Computed values

Within HSE, substitutional copper on the silver site (next to 10 Ag) in ScAg5 in P4/mmm (1/20 substitution) is found to have an average DOS within approximately ±0.4 eV of the Fermi level of 0.348 states/eV per atom.

A neutral germanium antisite on the palladium site in NbPdGe in P-62m (27-site supercell) was studied in r²SCAN, where its average DOS within approximately ±0.4 eV of the Fermi level equals 0.604 states/eV per atom.

Within HISS, In2Al2N3P in P3m1 is found to have an average DOS within approximately ±0.4 eV of the Fermi level of 0.082 states/eV per atom.

Neutral interstitial helium in barium cuprate in P3_121 (36-site supercell) was studied in r²SCAN, where its average DOS within approximately ±0.4 eV of the Fermi level equals 0.496 states/eV per atom.

Substitutional tantalum on the vanadium site in V2GaC MAX phase (dopant: Ta, 6.25%) was studied in HSE, where its average DOS within approximately ±0.4 eV of the Fermi level equals 0.400 states/eV per atom.

Within HSE, substitutional lithium on the magnesium site (site 1 of 2) in Mg3Pt12Ag in P4/mmm (1/6 substitution) is found to have an average DOS within approximately ±0.4 eV of the Fermi level of 0.607 states/eV per atom.

Within LAK, Ti2V13W12 in Cm (two widely spaced dopants) is found to have an average DOS within approximately ±0.4 eV of the Fermi level of 1.038 states/eV per atom.

Hf2Ag5Au3 in Amm2 was studied in HSE, where its average DOS within approximately ±0.4 eV of the Fermi level equals 0.418 states/eV per atom and its formation energy referenced to the I4/mmm phases of HfAu4 and HfAg4 equals 0.932 meV per atom.

Within HISS+SOC, the neutral aluminum vacancy (next to 12 Al, 1 Ca and 1 Rh) in CaRhAl11 in P-1 (26-site supercell) is found to have an average DOS within approximately ±0.4 eV of the Fermi level of 0.303 states/eV per atom.

Neutral interstitial boron in laitakarite (Bi4Se2S) (28-site supercell) was studied in vdW-DF2, where its average DOS within approximately ±0.4 eV of the Fermi level equals 0.287 states/eV per atom.

BaGa in I4/mmm was studied in HSE (remark: doubtful: the cells may differ in a second way, such as a distortion that only some of them made, so their differences needn't come from the stated change), where its average DOS within approximately ±0.4 eV of the Fermi level equals 0.645 states/eV per atom.

rock-salt InP in Fm-3m was studied in r2SCAN+SOC, where its average DOS within approximately ±0.4 eV of the Fermi level equals 0.467 states/eV per atom.